Computed values

r2SCAN meta-GGA predicts that DyThNi4 [Pmmm] (remark: 4f moments left out; the magnetic order is undecided) has a largest atomic moment of 0.26 μB, a magnetisation of 0.00 T, a size of the spin polarisation at Fermi level of 0.00 % and a lead of parallel spins over the best other order of -2 meV per magnetic atom.
r²SCAN+rVV10 gives intermetallic InBi₂ [#164] a volume of 31.5 Å³ per atom.
r2SCAN meta-GGA gives Zr2BeSi2As2 [P-4m2] (spin-orbit: if heavy) a phonon-limited resistivity at 300 K along the best direction in r2SCAN, with any correction for spin-orbit coupling of 15.31 μΩ cm, a ratio of the highest to the lowest resistivity by direction in r2SCAN, with any correction for spin-orbit coupling of 5.18, a phonon-limited resistivity at 77 K by Ziman's formula in r2SCAN, with any correction for spin-orbit coupling of 1.80 μΩ cm, a rise of the phonon-limited resistivity with temperature at 300 K in r2SCAN, with any correction for spin-orbit coupling of 0.415 % per K, a Drude lifetime of the electrons at 300 K in r2SCAN, with any correction for spin-orbit coupling of 39.3 fs and a plasma energy in r2SCAN, with any correction for spin-orbit coupling of 2.44 eV.
r²SCAN+U gives Cu2Sc2Ge4O13 [P21/m] a bulk modulus of 88 GPa.